DFT results

[PBEsol] Cd₃ZnS₄ [R3m, rhombohedral] (remark: doubtful): average high-frequency dielectric constant = 6.377, n∞ (orientational average) = 2.525
[r²SCAN] Ca₄Bi₂O [I4/mmm, tetragonal] (remark: doubtful: two programs disagree under PBEsol): average high-frequency dielectric constant = 8.684, n∞ (orientational average) = 2.947
[r²SCAN+D3(BJ)] B3Sb2P [Cmc21] (remark: doubtful): average high-frequency dielectric constant = 10.45, n∞ (orientational average) = 3.233
[r²SCAN] ZnCdTe2 [Pmc21] (remark: doubtful: two programs disagree under PBEsol): average high-frequency dielectric constant = 7.524, n∞ (orientational average) = 2.743
[PBEsol] Fr₆H₂BrCl₃ [Cm, monoclinic]: average high-frequency dielectric constant = 2.899, n∞ (orientational average) = 1.702
[r²SCAN] Sc₂Ti₂O₇ [C2/m, monoclinic]: average high-frequency dielectric constant = 4.280, n∞ (orientational average) = 2.069
[PBEsol] NaMg₃ZnPAs₂ [Pmm2, orthorhombic] (remark: doubtful): average high-frequency dielectric constant = 9.833, n∞ (orientational average) = 3.136
[r²SCAN] CuScCl₄ [I4̄, tetragonal]: average high-frequency dielectric constant = 3.410, n∞ (orientational average) = 1.847, birefringence (ne − no) = 0.117